Simulation summary

a single Cu adatom on Al(111) under 1.5% of biaxial tension was studied in r²SCAN+rVV10, where its energy change for site exchange with a surface atom equals -0.391 eV.